compound; system; method; remark; result
amorphous HfO2 with 6.7 OH per nm²; etch step *Hf + *OH + HF(g) + NH3(g) → *Hf-F + H2O(g) + NH3(g) (HF turning OH into H2O, with NH3 as the proton's relay), 1.19 nm² cell; r2SCAN+rVV10; "not checked against measurements; a higher saddle may lie on the way; one patch of a glass that a learned potential made; the product is barely a minimum; the saddle covers only a later part of the step; the saddle covers only part of the step"; backward barrier from the adsorbed product state 0.00 eV
alpha-cristobalite SiO₂ (101) surface carrying 4.9 × 10¹⁴ single silanols/cm²; band of the symmetric C-H stretch of CH3 bonded to Si (3 modes per cell) at the reacting site before the step O-SiMe3* + HfCl4 → O-HfCl3* + SiMe3Cl (earlier: SiMe3(NMe2) binds at O-H and loses NMe2 as HNMe2), cell area 1.6 nm²; r2SCAN+rVV10; such values missed their lab check in r2SCAN+rVV10; "intensity-weighted harmonic frequency ΣI_iω_i/ΣI_i 3008 cm⁻¹; anharmonic vibrational frequency in the Morse approximation 2882 cm⁻¹; harmonic wavenumber after deuteration (H → D) 2162 cm⁻¹"